Simulation summary

[r2SCAN] zirconium titanium nickel arsenide Zr2TiNi4As4 (Pm): electrons per atom (filled shells, Zr 4d) = 3.2, band centre from the Fermi level (filled shells, Zr 4d) = -3.04 eV, electrons per atom (filled shells, Ti 3d) = 2.9, band centre from the Fermi level (filled shells, Ti 3d) = -2.31 eV, electrons per atom (filled shells, Ni 3d) = 8.9, band centre from the Fermi level (filled shells, Ni 3d) = -2.29 eV
[r2SCAN] yttrium platinum germanide Y2PtGe3 (Fmmm): electrons per atom (filled shells, Y 4d) = 2.0, band centre from the Fermi level (filled shells, Y 4d) = -2.75 eV, electrons per atom (filled shells, Pt 5d) = 9.0, band centre from the Fermi level (filled shells, Pt 5d) = -4.08 eV, electrons per atom (filled shells, Ge 4s) = 1.3, band centre from the Fermi level (filled shells, Ge 4s) = -9.75 eV
[r2SCAN] intermetallic GaSn3 (Cmcm): electrons per atom (filled shells, Sn 5p) = 2.3, band centre from the Fermi level (filled shells, Sn 5p) = -3.11 eV
[r2SCAN] Ca3Ga2GeSi (Imm2): electrons per atom (filled shells, Ge 4p) = 3.7, band centre from the Fermi level (filled shells, Ge 4p) = -2.29 eV, electrons per atom (filled shells, Si 3p) = 3.7, band centre from the Fermi level (filled shells, Si 3p) = -2.33 eV